First-principles data

When B20 NiSi (ε_biax = +0.8% in the (001) plane) is calculated with PET-MAD-S 1.6 (machine-learned potential), the E_strain is 0.265 meV atom⁻¹ and the average of the two in-plane principal stresses (tension taken as positive) is 0.468 GPa. When tetragonal SiS2 ([100] axis strained by -4.5%, remaining dimensions unchanged) is calculated with DFT (r2SCAN), the E_strain is 9.114 meV atom⁻¹ and the uniaxial stress (tension positive) is -3.033 GPa. We ran DFT (r2SCAN) on tetragonal CaTiO3 (No. 140) ((001) in-plane biaxial strain of +2.4%, no out-of-plane cell relaxation) and found that its E_strain is 14.80 meV atom⁻¹ and its average of the two in-plane principal stresses (tension taken as positive) is 8.778 GPa. When kesterite-type Cu2ZnSnS4 ([100] axis strained by +4.5%, remaining dimensions unchanged) is calculated with revPBE+D3(BJ), the E_strain is 11.49 meV atom⁻¹ and the uniaxial stress (tension positive) is 4.004 GPa. When monoclinic ordered Hf0.6Zr0.4C (No. 12) ([001] axis strained by +1.6%, remaining dimensions unchanged) is calculated with PET-OMat-S (machine-learned potential), the E_strain is 4.363 meV atom⁻¹ and the uniaxial stress (tension positive) is 6.815 GPa. We ran PET-OMat-S (machine-learned potential) on cubic magnesium manganese sulfide MgMn2S4 (No. 227) ([110] axis strained uniaxially by -1.5%) and found that its E_strain is -4.916 meV atom⁻¹ and its uniaxial stress (tension positive) is 2.299 GPa. When rhombohedral mercury lead oxide HgPbO3 (No. 155) ((0001) in-plane biaxial strain of +2%, no out-of-plane cell relaxation) is calculated with DFT (r2SCAN), the E_strain is 10.77 meV atom⁻¹ and the average of the two in-plane principal stresses (tension taken as positive) is 6.001 GPa. When trigonal Al2NP (No. 156) ((10-10) in-plane biaxial strain of +2.4%, no out-of-plane cell relaxation) is calculated with DFT-PBEsol, the E_strain is 14.41 meV atom⁻¹ and the average of the two in-plane principal stresses (tension taken as positive) is 6.232 GPa. We ran SevenNet-0+D3(BJ) (machine-learned potential) on Sn5S3Se7 (P3m1) (-1.5% biaxial strain in the (0001) plane) and found that its E_strain is 3.705 meV atom⁻¹ and its average of the two in-plane principal stresses (tension taken as positive) is -1.598 GPa. When Chevrel-phase NaMo6Se8 (ε_biax = -1.2% in the (0001) plane) is calculated with PET-MAD-S 1.6 (machine-learned potential), the E_strain is 1.175 meV atom⁻¹ and the average of the two in-plane principal stresses (tension taken as positive) is -0.741 GPa. When rhombohedral barium lanthanum tantalum oxide Ba2LaTaO6 (No. 148) (ε_biax = +2% in the (0001) plane) is calculated with DFT-PBEsol, the E_strain is 8.859 meV atom⁻¹ and the average of the two in-plane principal stresses (tension taken as positive) is 4.533 GPa. We ran PET-OMAD-S (machine-learned potential) on cubic Si7C (No. 215) ([001] axis strained uniaxially by +2%) and found that its E_strain is 2.563 meV atom⁻¹ and its uniaxial stress (tension positive) is 2.422 GPa. When tetragonal calcium tungsten oxide CaWO4 (No. 88) ((001) in-plane biaxial strain of -3%, no out-of-plane cell relaxation) is calculated with PET-OMat-S (machine-learned potential), the E_strain is 16.82 meV atom⁻¹ and the average of the two in-plane principal stresses (tension taken as positive) is -7.246 GPa. We ran CHGNet 0.3.0 (machine-learned potential) on theta-TaN (No. 187) (ε_biax = +1% in the (0001) plane) and found that its E_strain is 1.823 meV atom⁻¹ and its average of the two in-plane principal stresses (tension taken as positive) is 2.503 GPa. We ran PET-OMat-S (machine-learned potential) on 3C-SiC (No. 216) ([001] axis strained uniaxially by -2.4%) and found that its E_strain is 5.971 meV atom⁻¹ and its uniaxial stress (tension positive) is -7.434 GPa. We ran GFN1-xTB (tight binding) on WSSe (R3m) (+1.5% biaxial strain in the (0001) plane, other dimensions held) and found that its E_strain is 5.499 meV atom⁻¹ and its average of the two in-plane principal stresses (tension taken as positive) is 3.253 GPa. We ran BLYP on the zinc oxide ZnO (ε_biax = -3% in the (0001) plane) and found that its E_strain is 17.05 meV atom⁻¹ and its average of the two in-plane principal stresses (tension taken as positive) is -6.849 GPa. When wurtzite AlP (No. 186) ([11-20] axis strained uniaxially by +1%) is calculated with PET-OMat-S (machine-learned potential), the E_strain is 0.809 meV atom⁻¹ and the uniaxial stress (tension positive) is 1.226 GPa. When thiospinel CuTi2S4 (Fd-3m) (-1% biaxial strain in the (001) plane) is calculated with DFT (r2SCAN), the E_strain is 1.738 meV atom⁻¹ and the average of the two in-plane principal stresses (tension taken as positive) is -1.487 GPa. We ran MACE-MPA-0 (machine-learned potential) on trigonal Ta3Nb3CN2 (No. 156) (ε_biax = -0.75% in the (0001) plane) and found that its E_strain is 2.037 meV atom⁻¹ and its average of the two in-plane principal stresses (tension taken as positive) is -3.232 GPa. We ran DFT-PBEsol on tetragonal ordered Mg0.5Zn0.5O (No. 123) (ε_biax = +0.75% in the (001) plane) and found that its E_strain is 0.856 meV atom⁻¹ and its average of the two in-plane principal stresses (tension taken as positive) is 2.087 GPa. When rhombohedral LiF2H (No. 166) ((0001) in-plane biaxial strain of +2%, no out-of-plane cell relaxation) is calculated with revPBE+D3(BJ), the E_strain is 1.758 meV atom⁻¹ and the average of the two in-plane principal stresses (tension taken as positive) is 1.520 GPa. When orthorhombic indium gallium antimonide In2GaSb3 (No. 44) ([010] axis strained by -4.5%, remaining dimensions unchanged) is calculated with DFT (r2SCAN), the E_strain is 19.66 meV atom⁻¹ and the uniaxial stress (tension positive) is -4.369 GPa. We ran PET-OMat-S (machine-learned potential) on a 2D form of ordered Sn0.75Ge0.25S2 (uniaxially strained by +3% along a shortest lattice vector) and found that its E_strain is 6.296 meV atom⁻¹ and its uniaxial stress as force per unit width (positive for tension) is 1.697 N/m. We ran rigid-ion Morse (force field) on BaCaSn2O6 (P4/mmm) (-2.4% biaxial strain in the (001) plane, other dimensions held) and found that its E_strain is 20.04 meV atom⁻¹ and its average of the two in-plane principal stresses (tension taken as positive) is -10.64 GPa. We ran rev-vdW-DF2 on brucite (MgH2O2) (strained +6.75% in shear between [0001] and [1-100]) and found that its E_strain is 3.550 meV atom⁻¹ and its shear stress τ is 1.782 GPa. When hexagonal ordered In0.5Ga0.5Se0.5Te0.5 (No. 187) (ε_biax = +1% in the (0001) plane) is calculated with PET-OMat-S+D3(BJ) (machine-learned potential), the E_strain is 1.441 meV atom⁻¹ and the average of the two in-plane principal stresses (tension taken as positive) is 0.747 GPa. We ran DFT (LDA) on Sr3ZrTi2O9 (Cmmm) (-2.25% biaxial strain in the (001) plane) and found that its E_strain is 18.23 meV atom⁻¹ and its average of the two in-plane principal stresses (tension taken as positive) is -10.78 GPa. We ran DFT-PBE on tetragonal PbSnSeTe (No. 123) ([110] axis strained uniaxially by -1%) and found that its E_strain is 1.173 meV atom⁻¹ and its uniaxial stress (tension positive) is -1.193 GPa. When hexagonal ordered AlSe0.5S0.5 (No. 187) (ε_biax = -1.6% in the (0001) plane) is calculated with PBE+D3(BJ), the E_strain is 5.088 meV atom⁻¹ and the average of the two in-plane principal stresses (tension taken as positive) is -2.119 GPa. We ran DFT-PBEsol on monoclinic ordered TiSi0.625Ge0.375 (No. 6) ((001) in-plane biaxial strain of +2%, no out-of-plane cell relaxation) (remark: doubtful) and found that its E_strain is 11.87 meV atom⁻¹. We ran PET-OMat-S+D3(BJ) (machine-learned potential) on AlB7N8 (Cmm2) (-2% uniaxial strain along [001]) and found that its E_strain is 8.131 meV atom⁻¹ and its uniaxial stress (tension positive) is -13.93 GPa.